1. monoclinic AgKOS3Zn3 (space group Cm): DFT (PBEsol) (remark: doubtful: the cell and its end members may not have kept one structure) formation energy referenced to the Cm phases of KAgZn3O4 and KAgZn3S4 34.78 meV/atom